Computed values

zinc-blende AlAs (space group F-43m), interstitial H, charge -1 | r2SCAN | hydrogen–aluminum distance for the 2 closest aluminum neighbors 1.86 Å | force constant k of the H–Al stretch (2 nearest Al atoms) 1.1 eV/Å² | H–Al distance (3rd to 4th nearest Al atoms) 2.64 Å | radial force constant per pair for the 3rd to 4th shortest H–Al distances -0.6 eV/Å² | distance between H and its nearest As neighbour 2.76 Å | k_stretch(H–As) for the nearest As 1.7 eV/Å²